First-principles data

Co2Ge3O8 (space group C2/m, #12); r2SCAN+U; hole mass (along b): 1.4 m_e; hole mass (at 2° from a): 7.5 m_e; hole mass (at 2° from the normal to the ab plane): 29 m_e
La6Ir2PtN (space group P21/c, #14); DFT (r2SCAN); formation energy: -0.9 eV/atom
InGaSn2 (space group P4/mmm, #123); DFT (r2SCAN); mean Bader basin volume (In): 24.4 Å³; mean Bader basin volume (Ga): 22.1 Å³; mean Bader basin volume (Sn): 26.9 Å³
SrVF4 (space group C2/c, #15); r2SCAN+U; nearest neighbours (V–F): 2.04 Å; nearest neighbours (Sr–F): 2.40 Å
Ag5VS4F2 (space group Amm2, #38); r2SCAN shifted to the HSE06 gap; calculated onset above band gap: 0.25 eV; onset of direct absorption at 10 per μm: 1.58 eV; direct absorption at 589 nm: 24 per μm; efficiency of an ideal solar cell 0.5 μm thick by direct absorption: 25.5 %
BaGa2Si2O8 (space group P21/c, #14); r2SCAN shifted to the HSE06 gap; refractive index at 589 nm (at 16° from c): 1.62; refractive index at 589 nm (at 16° from a): 1.63; refractive index at 589 nm (along b): 1.63
K2MnSe2 (space group Ibam, #72); r2SCAN+rVV10; bulk modulus: 26 GPa
Sr4PSe2Br (space group P2/m, #10); r2SCAN+rVV10; energy above hull: 32 meV/atom; cohesive energy: 4.35 eV/atom; density: 4.21 g/cm³